compound; symmetry; system; functional; remark; result
cubic indium oxide; -; Mg-on-In substitution complexed with a Zr-on-In substitution (Mg_In–Zr_In), charge +1, spin 1/2, on the In site with 6 O at a mean 2.18 Å and the In site with 6 O at a mean 2.19 Å, about C1 symmetry, nucleus: O with 4 In at 2.13 to 2.32 Å, 2.66 Å from the atom with the most spin; r²SCAN on HSE06 geometries; in a test radical the isotropic part was over 25% off the all-electron value; "isotropic hyperfine parameter a for ¹⁷O -23.9 MHz; anisotropic ¹⁷O hyperfine coupling constant b (A∥ = a + 2b) -26.0 MHz"
monoclinic zirconia; -; Fe-on-Zr substitution (Fe_Zr), charge -2, spin 2, about C1 symmetry, nucleus: O with 2 Zr at 1.96 to 2.07 Å and 1 Fe at 2.09 Å, 2.09 Å from the atom with the most spin; DD-PBE0 on HSE06 geometries; -; "isotropic hyperfine parameter a for ¹⁷O -10.7 MHz; anisotropic ¹⁷O hyperfine coupling constant b (A∥ = a + 2b) -1.78 MHz; e²qQ/h for ¹⁷O 0.38 MHz; ∫(ρ↑ − ρ↓) dV over the atom's Voronoi cell 0.039 electrons"
monoclinic hafnium oxide; No. 14; Sc-on-Hf substitution complexed with interstitial Li (Sc_Hf–Li_i), charge +1, spin 1/2, about C1 symmetry, nucleus: O with 3 Hf at 2.04 to 2.16 Å, 2.73 Å from the atom with the most spin; PBEsol on HSE06 geometries; -; "isotropic hyperfine parameter a for ¹⁷O -7.41 MHz; anisotropic ¹⁷O hyperfine coupling constant b (A∥ = a + 2b) -13.7 MHz; ∫(ρ↑ − ρ↓) dV over the atom's Voronoi cell 0.088 electrons"
cubic yttrium oxide; No. 206; Ge-on-Y substitution complexed with an Y vacancy (Ge_Y–V_Y), charge -1, spin 1/2, on the Y site with 6 O at a mean 2.28 Å and the Y site with 6 O at a mean 2.28 Å, about C1 symmetry, nucleus: O with 4 Y at 2.20 to 2.33 Å, 2.89 Å from the atom with the most spin; DD-PBE0 on HSE06 geometries; this charge is never the stable one; "isotropic hyperfine parameter a for ¹⁷O -6.77 MHz; anisotropic ¹⁷O hyperfine coupling constant b (A∥ = a + 2b) -4.59 MHz; e²qQ/h for ¹⁷O 0.71 MHz; ∫(ρ↑ − ρ↓) dV over the atom's Voronoi cell 0.024 electrons"
beta-gallium oxide; -; C-on-O substitution complexed with a Sn-on-Ga substitution (C_O–Sn_Ga), charge 0, spin 1/2, on the Ga site with 6 O at a mean 2.00 Å and the O site with 3 Ga at a mean 1.87 Å, about Cs symmetry, nucleus: O with 3 Ga at 1.86 to 1.95 Å, 2.99 Å from the atom with the most spin, mean of 2 alike; PBEsol on HSE06 geometries; this charge is never the stable one; "isotropic hyperfine parameter a for ¹⁷O -5.77 MHz; anisotropic ¹⁷O hyperfine coupling constant b (A∥ = a + 2b) -2.68 MHz; e²qQ/h for ¹⁷O 4.90 MHz; ∫(ρ↑ − ρ↓) dV over the atom's Voronoi cell 0.015 electrons"
alpha-Al2O3; R-3c; Cl on O's site next to Ge on Al's site, charge -1, spin 1/2, about C1 symmetry, nucleus: O with 3 Al at 1.78 to 1.88 Å, 2.84 Å from the atom with the most spin; PBEsol on HSE06 geometries; -; "isotropic hyperfine parameter a for ¹⁷O -19.1 MHz; anisotropic ¹⁷O hyperfine coupling constant b (A∥ = a + 2b) -3.83 MHz; e²qQ/h for ¹⁷O 3.21 MHz; ∫(ρ↑ − ρ↓) dV over the atom's Voronoi cell 0.039 electrons"
rutile GeO2; P42/mnm; Ga on Ge's site next to Ga on Ge's site, charge 0, spin 1, about Cs symmetry, nucleus: O with 3 Ge at 1.89 to 1.90 Å, 4.9 Å from the atom with the most spin, mean of 2 alike; PBEsol on HSE06 geometries; not a gapped ground state in this method; "isotropic hyperfine parameter a for ¹⁷O -1.31 MHz; anisotropic ¹⁷O hyperfine coupling constant b (A∥ = a + 2b) -3.47 MHz; e²qQ/h for ¹⁷O 7.03 MHz; ∫(ρ↑ − ρ↓) dV over the atom's Voronoi cell 0.043 electrons"
HfZrO4; Pc; W on Hf's site, polar orthorhombic phase, Hf and Zr in alternate (001) planes, charge -2, spin 1, about C1 symmetry, nucleus: O with 1 Hf at 2.10 Å, 1 W at 2.10 Å and 2 Zr at 2.14 to 2.20 Å, 2.1 Å from the atom with the most spin; PBEsol on HSE06 geometries; this charge is never the stable one; "isotropic hyperfine parameter a for ¹⁷O 0.95 MHz; anisotropic ¹⁷O hyperfine coupling constant b (A∥ = a + 2b) 1.91 MHz; e²qQ/h for ¹⁷O -1.48 MHz; ∫(ρ↑ − ρ↓) dV over the atom's Voronoi cell 0.057 electrons"
anatase titanium dioxide; -; N-on-O substitution complexed with a N-on-O substitution (N_O–N_O), charge -1, spin 1/2, about C1 symmetry, nucleus: O with 3 Ti at 1.89 to 2.02 Å, 2.8 Å from the atom with the most spin; r²SCAN on HSE06 geometries; "this charge is never the stable one; in a test radical the isotropic part was over 25% off the all-electron value"; "isotropic hyperfine parameter a for ¹⁷O -9.83 MHz; anisotropic ¹⁷O hyperfine coupling constant b (A∥ = a + 2b) -3.78 MHz"
α-quartz silica; No. 154; P-on-Si substitution complexed with a S-on-O substitution (P_Si–S_O), charge 0, spin 1/2, about C1 symmetry, nucleus: O with 2 Si at 1.61 Å, 4.81 Å from the atom with the most spin; r²SCAN on HSE06 geometries; "this charge is never the stable one; in a test radical the isotropic part was over 25% off the all-electron value"; "isotropic hyperfine parameter a for ¹⁷O -10.1 MHz; anisotropic ¹⁷O hyperfine coupling constant b (A∥ = a + 2b) -1.78 MHz"
zinc oxide; -; Li-on-Zn substitution complexed with a Li-on-Zn substitution (Li_Zn–Li_Zn), charge -1, spin 1/2, about C1 symmetry, nucleus: O with 3 Zn at 1.93 to 1.94 Å and 1 Li at 1.95 Å, 3.0 Å from the atom with the most spin; r²SCAN on HSE06 geometries; in a test radical the isotropic part was over 25% off the all-electron value; "isotropic hyperfine parameter a for ¹⁷O -9.13 MHz; anisotropic ¹⁷O hyperfine coupling constant b (A∥ = a + 2b) -9.71 MHz"
hafnium silicate; No. 141; Al-on-Si substitution complexed with an O vacancy (Al_Si–V_O), charge 0, spin 1/2, about Cs symmetry, nucleus: O with 1 Al at 1.72 Å and 2 Hf at 2.04 to 2.20 Å, 1.72 Å from the atom with the most spin, mean of 2 alike; r²SCAN on HSE06 geometries; in a test radical the isotropic part was over 25% off the all-electron value; "isotropic hyperfine parameter a for ¹⁷O -15.5 MHz; anisotropic ¹⁷O hyperfine coupling constant b (A∥ = a + 2b) -3.96 MHz"
InGaZnO4; P2/m; Li on Zn's site next to Zn on Ga's site, Ga and Zn ordered in rows, charge +1, spin 3/2, about C1 symmetry, nucleus: O with 1 Ga at 1.92 Å, 1 Li at 2.00 Å and 1 Zn at 2.05 Å, 3.34 Å from the atom with the most spin; PBEsol on HSE06 geometries; -; "isotropic hyperfine parameter a for ¹⁷O -7.40 MHz; anisotropic ¹⁷O hyperfine coupling constant b (A∥ = a + 2b) -24.6 MHz; e²qQ/h for ¹⁷O -6.09 MHz; ∫(ρ↑ − ρ↓) dV over the atom's Voronoi cell 0.519 electrons"
hexagonal La2O3; P-3m1; Si on La's site next to interstitial O, charge 0, spin 1/2, about C1 symmetry, nucleus: O with 1 Si at 1.66 Å and 3 La at 2.63 to 2.79 Å, 4.63 Å from the atom with the most spin; DD-PBE0 on HSE06 geometries; this charge is never the stable one; "isotropic hyperfine parameter a for ¹⁷O -2.71 MHz; anisotropic ¹⁷O hyperfine coupling constant b (A∥ = a + 2b) -3.23 MHz; e²qQ/h for ¹⁷O -3.26 MHz; ∫(ρ↑ − ρ↓) dV over the atom's Voronoi cell 0.018 electrons"
MgO; Fm-3m; N on O's site next to Na on Mg's site, charge 0, spin 1, about C2v symmetry, nucleus: O with 6 Mg at 2.09 to 2.11 Å, 3.01 Å from the atom with the most spin, mean of 2 alike; DD-PBE0 on HSE06 geometries; -; "isotropic hyperfine parameter a for ¹⁷O 1.32 MHz; anisotropic ¹⁷O hyperfine coupling constant b (A∥ = a + 2b) -0.14 MHz; e²qQ/h for ¹⁷O -0.30 MHz; ∫(ρ↑ − ρ↓) dV over the atom's Voronoi cell -0.003 electrons"